| Crystal | System | Method | Remark | Result |
|---|---|---|---|---|
| the reaction O2* → 2 O* on Rh(211) precovered with 2.8 CH2CHCH2 per nm² | 1.07 nm² cell | harmonic transition-state theory on rev-vdW-DF2 | this method missed its lab check on clean surfaces' barriers | 200 °C forward rate constant, log10(k/s⁻¹) 10.6; 300 °C forward rate constant, log10(k/s⁻¹) 11.1; 400 °C forward rate constant, log10(k/s⁻¹) 11.4 |
| elementary step O$_{2}$* → 2O* on Ir(111) in the presence of 7.8 CO* per nm² | slab area 1.03 × 10⁻¹⁴ cm² per cell | harmonic transition-state theory on r2SCAN+rVV10//rev-vdW-DF2 | the same calculation in rev-vdW-DF2 missed its lab check on clean surfaces' barriers | 200 °C forward rate constant, log10(k/s⁻¹) 10.5; 300 °C forward rate constant, log10(k/s⁻¹) 10.9; 400 °C forward rate constant, log10(k/s⁻¹) 11.2; log10 of the site-normalized backward rate constant in s⁻¹ at unit coverages, 300 °C -9.4 |
| the reaction SiIN(CH3)2* → N(CH3)2* + SiI* on Si-terminated HfSi(210) (axes b < c < a) | - | harmonic transition-state theory on optB88-vdW//rev-vdW-DF2 | the same calculation in rev-vdW-DF2 missed its lab check on barriers | 200 °C forward rate constant, log10(k/s⁻¹) 5.1; 300 °C forward rate constant, log10(k/s⁻¹) 6.6; 400 °C forward rate constant, log10(k/s⁻¹) 7.6; log10 of the site-normalized backward rate constant in s⁻¹ at unit coverages, 300 °C 9.0 |
| HCl(ads) → Cl(ads) + H(ads) on Ru(0001) with 6.9 Cl atoms per nm² preadsorbed | slab area 1.02 × 10⁻¹⁴ cm² per cell | harmonic transition-state theory on optB88-vdW//rev-vdW-DF2 | the same calculation in rev-vdW-DF2 missed its lab check on clean surfaces' barriers; an adsorbed state may be short-lived; the saddle is mainly another motion than the bond's breaking | 200 °C forward rate constant, log10(k/s⁻¹) 9.7; 300 °C forward rate constant, log10(k/s⁻¹) 10.2; 400 °C forward rate constant, log10(k/s⁻¹) 10.6 |
| the reaction AlI3* + NiCl2* → AlClI3* + NiCl* on Al-terminated NiAl(100) | - | harmonic transition-state theory on RPBE//rev-vdW-DF2 | close to its periodic image, so may depend on the cell's size; further bonds break past the saddle | lg(k$_{f}$/s⁻¹) at 200 °C, site-normalised, unit coverages 4.5; lg(k$_{f}$/s⁻¹) at 300 °C, site-normalised, unit coverages 5.8; lg(k$_{f}$/s⁻¹) at 400 °C, site-normalised, unit coverages 6.8 |
| the reaction MoCl4* + Si* → MoCl3* + SiCl* on Si-terminated Mo5Si3(110) | - | harmonic transition-state theory on rev-vdW-DF2 | this method missed its lab check on barriers; a bond is so stretched that an adsorbate may be little more than its pieces; the barrier may be far too high, as the path may not begin at the reactant's lowest pose; the path may not begin at the reactant's pose | lg(k$_{f}$/s⁻¹) at 200 °C, site-normalised, unit coverages 5.0; lg(k$_{f}$/s⁻¹) at 300 °C, site-normalised, unit coverages 6.5; lg(k$_{f}$/s⁻¹) at 400 °C, site-normalised, unit coverages 7.5 |
| cleavage of SiH$_{3}$CH$_{3}$* into SiH$_{2}$CH$_{3}$* + H* on a TaSi$_{2}$(10-12) slab terminated by Si and pre-covered by 7.9 CH$_{3}$ per nm² | slab area 1.53 × 10⁻¹⁴ cm² per cell | harmonic transition-state theory on RPBE//rev-vdW-DF2 | the surface itself rearranges; the layer rearranges into a lower form than its reference; an adsorbed state may be short-lived; the layer has a lower arrangement that the search missed; counts from the reactant's rearranged layer; the top may be too high, as its layer is in a higher form than the reactant's; only an estimate, as no saddle converged; the reactant is unbound in this method, so this means little | 200 °C forward rate constant, log10(k/s⁻¹) 10.5; 300 °C forward rate constant, log10(k/s⁻¹) 10.9; 400 °C forward rate constant, log10(k/s⁻¹) 11.2 |
| SiFN(CH$_{3}$)$_{2}$* → N(CH$_{3}$)$_{2}$* + SiF* on the Mo/Si-terminated tetragonal MoSi$_{2}$(110) surface | - | harmonic transition-state theory on RPBE//rev-vdW-DF2 | - | 200 °C forward rate constant, log10(k/s⁻¹) 4.3; 300 °C forward rate constant, log10(k/s⁻¹) 6.0; 400 °C forward rate constant, log10(k/s⁻¹) 7.1; log10 of the site-normalized backward rate constant in s⁻¹ at unit coverages, 300 °C 6.5 |
| elementary step MoO$_{2}$Br$_{2}$* → MoO$_{2}$Br* + Br* on Al-covered Mo(110) with 14.3 preadsorbed Al atoms per nm² | slab area 1.12 × 10⁻¹⁴ cm² per cell | harmonic transition-state theory on optB88-vdW//rev-vdW-DF2 | the same calculation in rev-vdW-DF2 missed its lab check on clean surfaces' barriers; an adsorbed state may be short-lived; it may split as it lands; may be too fast, as any rise to the separated fragments isn't counted | 200 °C forward rate constant, log10(k/s⁻¹) 10.8; 300 °C forward rate constant, log10(k/s⁻¹) 11.1; 400 °C forward rate constant, log10(k/s⁻¹) 11.3 |
| the reaction Si2H6* → SiH3SiH2* + H* on Si-terminated NiSi2(111) precovered with 15.6 Si per nm² | 1.15 nm² cell | harmonic transition-state theory on optB88-vdW//rev-vdW-DF2 | the same calculation in rev-vdW-DF2 missed its lab check on clean surfaces' barriers | 200 °C forward rate constant, log10(k/s⁻¹) 4.6; 300 °C forward rate constant, log10(k/s⁻¹) 5.9; 400 °C forward rate constant, log10(k/s⁻¹) 6.9; log10 of the reaction probability per gas-surface collision at 300 °C -5.9 |
| Me-amd* + SiH* formation from SiHN(C(CH$_{3}$)(NCH$_{3}$))(CH$_{3}$)* on (110)-oriented, Co/Si-terminated CoSi$_{2}$ | Me-amd: N,N'-dimethylacetamidinate | harmonic transition-state theory on r2SCAN+rVV10//rev-vdW-DF2 | the same calculation in rev-vdW-DF2 missed its lab check on barriers; the barrier may be too low, as DFT didn't follow the whole path; an earlier saddle may be higher | 200 °C forward rate constant, log10(k/s⁻¹) 10.1; 300 °C forward rate constant, log10(k/s⁻¹) 10.7; 400 °C forward rate constant, log10(k/s⁻¹) 11.1; log10 of the site-normalized backward rate constant in s⁻¹ at unit coverages, 300 °C 2.7 |
| bond scission in RuH$_{2}$(PF$_{3}$)$_{4}$* to give RuH$_{2}$(PF$_{3}$)$_{3}$* and PF$_{3}$* on Al-terminated RuAl(100) with a pre-existing H adlayer of 13.6 atoms per nm² | slab area 1.61 × 10⁻¹⁴ cm² per cell | harmonic transition-state theory on RPBE//rev-vdW-DF2 | an adsorbed state may be short-lived; it may split as it lands; only an estimate, as no saddle converged; may be too fast, as any rise to the separated fragments isn't counted | 200 °C forward rate constant, log10(k/s⁻¹) 3.6; 300 °C forward rate constant, log10(k/s⁻¹) 5.5; 400 °C forward rate constant, log10(k/s⁻¹) 6.8 |
| the reaction Cu(dmap)2* → Cu(dmap)* + dmap* on Al-terminated θ-CuAl2(001) precovered with 16.4 H per nm² | 1.83 nm² cell, dmap: 1-dimethylamino-2-propoxide | harmonic transition-state theory on rev-vdW-DF2 | this method missed its lab check on clean surfaces' barriers; the surface itself rearranges; a bond is so stretched that an adsorbate may be little more than its pieces; the layer rearranges into a higher form than its reference, and a lower one may exist; an adsorbed state may be short-lived; it may split as it lands; may include a further rebuilding of the surface; may be too fast, as any rise to the separated fragments isn't counted | 200 °C forward rate constant, log10(k/s⁻¹) 11.9; 300 °C forward rate constant, log10(k/s⁻¹) 12.1; 400 °C forward rate constant, log10(k/s⁻¹) 12.2 |
| SiH$_{3}$CH$_{3}$* → CH$_{3}$* + SiH$_{3}$* on the Ni/Si-terminated NiSi(010) surface (b < a < c) | - | harmonic transition-state theory on rev-vdW-DF2 | this method missed its lab check on barriers | 200 °C forward rate constant, log10(k/s⁻¹) 3.0; 300 °C forward rate constant, log10(k/s⁻¹) 4.6; 400 °C forward rate constant, log10(k/s⁻¹) 5.8; log10 of the reaction probability per gas-surface collision at 300 °C -4.4 |
| CCHCHCHCC* → CCHCHCHC* + C* on Pt(111) | - | harmonic transition-state theory on r2SCAN+rVV10//rev-vdW-DF2 | the same calculation in rev-vdW-DF2 missed its lab check on barriers | 200 °C forward rate constant, log10(k/s⁻¹) 1.2; 300 °C forward rate constant, log10(k/s⁻¹) 3.3; 400 °C forward rate constant, log10(k/s⁻¹) 4.7; log10 of the site-normalized backward rate constant in s⁻¹ at unit coverages, 300 °C -2.7 |
| reaction Hf(N(CH3)2)4(NH)* + H* → Hf(N(CH3)2)3(NH)* + HN(CH3)2* on Hf/N-terminated HfN(100) | - | harmonic transition-state theory on rev-vdW-DF2 | this method missed its lab check on barriers; a much lower path may exist | lg(k$_{f}$/s⁻¹) at 200 °C, site-normalised, unit coverages -7.5; lg(k$_{f}$/s⁻¹) at 300 °C, site-normalised, unit coverages -3.9; lg(k$_{f}$/s⁻¹) at 400 °C, site-normalised, unit coverages -1.4; log10 of the site-normalized backward rate constant in s⁻¹ at unit coverages, 300 °C -2.6 |
| the reaction Rh(CH2CHCH2)(CO)2* → Rh(CH2CHCH2)(CO)* + CO* on Si-terminated MnP-type RhSi(011) (axes b < a < c) precovered with 3.8 N(CH3)2 per nm² | 1.58 nm² cell | harmonic transition-state theory on RPBE//rev-vdW-DF2 | may be too fast, as any rise to the separated fragments isn't counted; the reactant is unbound in this method, so this means little | 200 °C forward rate constant, log10(k/s⁻¹) 5.3; 300 °C forward rate constant, log10(k/s⁻¹) 6.7; 400 °C forward rate constant, log10(k/s⁻¹) 7.6 |
| elementary step WO(C$_{2}$H$_{5}$)Cl$_{3}$* + H* → WOCl$_{3}$* + C$_{2}$H$_{6}$* on W(110) | - | harmonic transition-state theory on rev-vdW-DF2 | this method missed its lab check on barriers; a lower path, on which other bonds change too, may exist; the barrier may be far too high, as the path may not begin at the reactant's lowest pose | lg(k$_{f}$/s⁻¹) at 200 °C, site-normalised, unit coverages -1.2; lg(k$_{f}$/s⁻¹) at 300 °C, site-normalised, unit coverages 1.3; lg(k$_{f}$/s⁻¹) at 400 °C, site-normalised, unit coverages 3.1; log10 of the site-normalized backward rate constant in s⁻¹ at unit coverages, 300 °C -0.8 |
| AlCl₃* → AlCl₂* + Cl* on a CoAl(110) slab (Al/Co-terminated) with a preadsorbed Cl coverage of 6.6 nm⁻² | 0.91 nm² cell | harmonic transition-state theory on RPBE//rev-vdW-DF2 | the layer rearranges into a higher form than its reference, and a lower one may exist; an adsorbed state may be short-lived; the saddle has no imaginary mode on a rigid slab; may be too fast, as any rise to the separated fragments isn't counted; the reactant is unbound in this method, so this means little | 200 °C forward rate constant, log10(k/s⁻¹) 4.4; 300 °C forward rate constant, log10(k/s⁻¹) 5.8; 400 °C forward rate constant, log10(k/s⁻¹) 6.8 |
| H loss from SiHI$_{2}$* to give SiI$_{2}$* and H* on the Si-terminated (110) facet of Mo$_{3}$Si already carrying 4.4 Cl adatoms per nm² | slab area 1.35 × 10⁻¹⁴ cm² per cell | harmonic transition-state theory on rev-vdW-DF2 | this method missed its lab check on clean surfaces' barriers; the layer rearranges into a higher form than its reference, and a lower one may exist | 200 °C forward rate constant, log10(k/s⁻¹) 9.8; 300 °C forward rate constant, log10(k/s⁻¹) 10.4; 400 °C forward rate constant, log10(k/s⁻¹) 10.8 |
| the reaction Sc(Me-amd)Cp2* → Sc(CH3NC(CH3)NCH2)Cp2* + H* on Al/Sc-terminated Al3Sc(111) precovered with 2.0 Me-amd per nm² | 2.03 nm² cell, Me-amd: N,N'-dimethylacetamidinate | harmonic transition-state theory on RPBE//rev-vdW-DF2 | may be too fast, as any rise to the separated fragments isn't counted; the reactant is unbound in this method, so this means little | 200 °C forward rate constant, log10(k/s⁻¹) 1.1; 300 °C forward rate constant, log10(k/s⁻¹) 3.0; 400 °C forward rate constant, log10(k/s⁻¹) 4.4 |
| reaction H2* → 2 H* on Si-terminated IrSi(011) (axes b < a < c) precovered with 7.6 Si per nm² | slab area 1.57 × 10⁻¹⁴ cm² per cell | harmonic transition-state theory on rev-vdW-DF2 | this method missed its lab check on clean surfaces' barriers | 200 °C forward rate constant, log10(k/s⁻¹) 7.2; 300 °C forward rate constant, log10(k/s⁻¹) 7.6; 400 °C forward rate constant, log10(k/s⁻¹) 7.9; log10 of the site-normalized backward rate constant in s⁻¹ at unit coverages, 300 °C 3.0; log10 of the reaction probability per gas-surface collision at 300 °C -3.9 |
| the reaction cyclo[CH(SiI)CHCHCHCH]* → (Cp)* + SiI* on Si/Ti-terminated C54-TiSi2(131) (axes a < b < c) | - | harmonic transition-state theory on r2SCAN+rVV10//rev-vdW-DF2 | the same calculation in rev-vdW-DF2 missed its lab check on barriers | 200 °C forward rate constant, log10(k/s⁻¹) 3.8; 300 °C forward rate constant, log10(k/s⁻¹) 5.6; 400 °C forward rate constant, log10(k/s⁻¹) 6.8; log10 of the site-normalized backward rate constant in s⁻¹ at unit coverages, 300 °C -6.9 |
| the reaction Mo(NH3)Cl5* → Mo(NH2)Cl5* + H* on Mo/N-terminated β-Mo2N(001) | - | harmonic transition-state theory on rev-vdW-DF2 | this method missed its lab check on barriers; the path may rise further; only an estimate, as no saddle converged | 200 °C forward rate constant, log10(k/s⁻¹) 5.7; 300 °C forward rate constant, log10(k/s⁻¹) 6.9; 400 °C forward rate constant, log10(k/s⁻¹) 7.7; log10 of the site-normalized backward rate constant in s⁻¹ at unit coverages, 300 °C 7.0 |
| Al(N(CH$_{3}$)$_{2}$)3* + ZrCl$_{4}$* → Al(N(CH$_{3}$)$_{2}$)3Cl* + ZrCl$_{3}$* at the Al-terminated D0_23-type ZrAl$_{3}$(110) surface | - | harmonic transition-state theory on RPBE//rev-vdW-DF2 | - | lg(k$_{f}$/s⁻¹) at 200 °C, site-normalised, unit coverages -1.2; lg(k$_{f}$/s⁻¹) at 300 °C, site-normalised, unit coverages 1.5; lg(k$_{f}$/s⁻¹) at 400 °C, site-normalised, unit coverages 3.3; log10 of the site-normalized backward rate constant in s⁻¹ at unit coverages, 300 °C 10.8 |
| surface reaction SiH$_{2}$Cl$_{2}$(ads) → SiH$_{2}$Cl(ads) + Cl(ads) on Co/Si-terminated CoSi(100) initially covered with CO at 3.4 per nm² | slab area 1.17 × 10⁻¹⁴ cm² per cell | harmonic transition-state theory on optB88-vdW//rev-vdW-DF2 | the same calculation in rev-vdW-DF2 missed its lab check on clean surfaces' barriers; the barrier may be too high, as the path starts above the reactants' lowest state | 200 °C forward rate constant, log10(k/s⁻¹) 5.4; 300 °C forward rate constant, log10(k/s⁻¹) 6.7; 400 °C forward rate constant, log10(k/s⁻¹) 7.6; log10 of the site-normalized backward rate constant in s⁻¹ at unit coverages, 300 °C 5.6; decadic logarithm of the reactive sticking coefficient at 300 °C in the absence of blocking by the layer 0.0 |